DFT results

compound  symmetry  functional  result
orthorhombic intermetallic K₂TlBi  Pbcm  r2SCAN+rVV10  K 3p orbital occupancy per atom 6.0; barycentre of the filled part of the K 3p band referenced to the Fermi energy -14.71 eV; Tl 6s orbital occupancy per atom 1.6; barycentre of the filled part of the Tl 6s band referenced to the Fermi energy -5.66 eV; Tl 6p orbital occupancy per atom 1.8; Bi 6s orbital occupancy per atom 1.8
monoclinic strontium ytterbium molybdenum oxide (Sr₂YbMoO₆)  P2₁/c  r2SCAN+U shifted to the HSE06 gap  refractive index approximately perpendicular to (001) at a wavelength of 589 nm 1.67; n(589 nm) at 3° from the a axis 2.01; index of refraction for b-polarized light (589 nm) 2.07